First-principles data

- aqueous cleavage of the Si-O bond of Si(CH3)2(CH2OC(O)(C(CH3)(=CH2)))-OCH3 by OH⁻, associative pathway, 3 additional explicit waters, etchant concentration 1 mol/L: ωB97M-V/C-PCM//B3LYP-D4 (remark: this method missed its lab check) ΔG_RC relative to isolated reactants (T = 25 °C) 33.0 kJ/mol, ΔG of TS1 for Si-O bond formation at 25 °C with respect to the separate reactants 54.5 kJ/mol, ΔG(INT) vs. separated reactants (adduct, 25 °C) 41.1 kJ/mol, Gibbs energy at 25 °C of the second transition state, where the silicon–oxygen bond breaks, referenced to infinitely separated reactants 48.7 kJ/mol, G(product complex) − G(separated reactants) at 25 °C -1.9 kJ/mol
- L12 YIn3: LAK (remark: not checked against measurements) combined area of the spin-up and spin-down Fermi surfaces 26.2 Å⁻², average carrier speed at the Fermi level 9.78 ×10⁵ m/s, electronic density of states at the Fermi energy, N(E_F) 0.473 states/(eV atom)